First-principles data

Crystal, Symmetry, Theory, Formation energy [eV/atom]
Na2 S3 Zn2, P21/c, DFT (PBEsol), -0.90